First-principles data

compound & system & theory & remark & result \\
\hline
clean C54-TiSi$_{2}$(001) surface & reaction BuPO3H2 → O2P(OH)Bu* + H* (by O-H scission; BuPO3H2 = butylphosphonic acid), 1.57 nm² supercell & optB88-vdW//r2SCAN+rVV10 & r2SCAN+rVV10 missed its lab check on barriers; the slab has a lower form & activation barrier (from the adsorbed state) 0.53 eV; transition-state energy (relative to the separated reactants) -1.90 eV \\
ZnO (hexagonal, P63mc) with 2.78% Se occupancy on the O site (1.2×10²¹ cm⁻³) & periodic neutral impurities, r2SCAN lattice of the undoped host, spin-orbit coupling neglected & HSE06 on r2SCAN geometries & not checked against measurements; the valence band edge is ill-defined & shift on doping of the lowest level into which the valence band edge splits -0.101 eV; spectral weight of the lowest level into which the valence band edge splits 64 %; shift on doping of the second-lowest level into which the valence band edge splits 0.453 eV; spectral weight of the second-lowest level into which the valence band edge splits 28 % \\
a-SiO$_{2}$/a-InGaZnO$_{4}$ stack & int. 2 & HISS & one small model of the interface; the same calculation in HSE06 missed its lab check & valence band offset (VBM of amorphous InGaZnO4 less that of amorphous SiO2) 1.32 eV; conduction band offset (CBM of amorphous SiO2 less that of amorphous InGaZnO4) 3.67 eV \\
Sn-doped Si (Fd-3m, 3.12 at.% substitutional Sn, 1.5×10²¹ cm⁻³) & periodic dopants in the neutral charge state, lattice vectors of the r2SCAN-relaxed undoped host & r²SCAN & - & mean linear lattice strain if the cell were freed 0.621 %; linear lattice strain per dopant density 4.01 Å³ \\